Formula & Symmetry & Case & lab value & Theory & Remark & Result \\
\hline
L21 MnCo2Ge & - & -4.5% biaxial strain in the (001) plane & unstrained MnCo2Ge (L21, Fm-3m): ordered moment 3.6 μB (for Mn) & DFT (LDA) & - & electronic DOS in a window of about ±0.2 eV centered on the Fermi energy 0.730 states/eV per atom; mean carrier speed at the Fermi energy 2.674 10⁵ m/s; spin polarization around the Fermi energy 11.15 %; maximum local spin moment 2.751 μB \\
TiHfSb & I4mm & - & - & hybrid DFT (HSE06) & - & cell volume per atom 19.9 Å³/atom \\
Ti2Pt2InSb & I-42d & - & - & hybrid DFT (HSE06) & - & calculated bandgap energy 1.30 eV \\
VMn3 & Pm-3m & - & - & DFT (LDA) & - & formation energy 0.04 eV/atom \\
NbV2Au3 & P4/mmm & on the lattice of NbV2Rh3 & - & DFT (PBEsol) & - & intrinsic resistivity at 300 K 16.7 μΩ cm \\
TaTiPd2Cu2Al2 & P-4m2 & - & - & PET-MAD-S 1.6 (machine-learned potential) & without LO-TO splitting & highest Γ-point phonon frequency 315 1/cm \\
Ca3PN3 & P4/mmm & on the lattice of Ca3BN3 & - & DFT (r2SCAN) & - & min. optical phonon freq. at Γ (imag. as negative) -546.5 1/cm \\
SiF4 & I-43m & at 4 GPa & SiF4 (I-43m) at ambient pressure: density 2.18 g/cm³; SiF4 (body-centred cubic, I-43m) at ambient pressure: a = 5.41 Å (X-ray powder diffraction) & r²SCAN+D3(BJ) & - & lattice parameter a 4.972 angstrom; theoretical density 2.812 g/cm^3; average distance from each atom to its closest neighbor 1.557 angstrom; minimum first-shell coordination distance d_min of Si 1.557 angstrom; longest center-to-vertex distance in the Si coordination polyhedron 1.557 angstrom \\
Mo3Rh & Immm & - & - & optB88-vdW & - & calculated bandgap energy 0.00 eV \\
In2Ga2S2TeSe & Pm & - & - & DFT (PBEsol) & - & theoretical density 5.466 g/cm^3; average distance from each atom to its closest neighbor 2.452 angstrom; b 3.973 angstrom; lattice constant c 10.43 angstrom; conventional unit cell angle β 90.70 deg; average distance between Se and its 3 nearest neighbours 2.557 angstrom \\
LiAlS2 & P3m1 & - & - & r²SCAN+D4 & doubtful: it includes the strain energy of another functional's geometry & formation energy -1.44 eV/atom \\
tetragonal WO3 & P4/nmm & - & - & DFT (r2SCAN) & - & min. optical phonon freq. at Γ (imag. as negative) -172.4 1/cm \\